First-principles data

Task: estimate the HSE12s+SOC result for BaYAu2 (P4/mmm) (on the lattice of BaCaAu2).
Answer: calculated band gap 0.00 eV

Task: estimate the DFT-HSE06 result for CsMgAgS2 (Cmme) (+1.5% biaxial strain in the (010) plane).
Answer: calculated band gap 3.39 eV